DFT results

r2SCAN+rVV10 run on rutile-phase TiO₂ containing 1 Bi and 1 Ta in place of Ti atoms per 16 formula units, energetically preferred among sampled configurations, mechanically free, P1 structure (remark: not checked against measurements; the rutile cell can't hold a distortion that may lower it) finished: maximum O displacement from the ideal position = 0.31 angstrom
r2SCAN+rVV10 run on perovskite SrTiO3 with 4 Ba for Sr in 8 formula units, one quasi-random cell, (111) film at 0% biaxial strain, space group Cc (remark: not checked against measurements; for one orientation of the dopants) finished: maximum O displacement from the ideal position = 0.06 angstrom
r2SCAN+rVV10 run on perovskite (SrHfO₃)_8 containing 1 substitutional Cd at Sr positions, P4̄m2 symmetry, under stress-free conditions (remark: not checked against measurements) finished: maximum O displacement from the ideal position = 0.58 angstrom
r2SCAN+rVV10 run on TiO₂ (anatase, 16 f.u.) with Ti partially replaced by 1 Dy and 1 Ta, energetically preferred among sampled configurations, mechanically free, P1 structure (remark: not checked against measurements) finished: maximum O displacement from the ideal position = 0.26 angstrom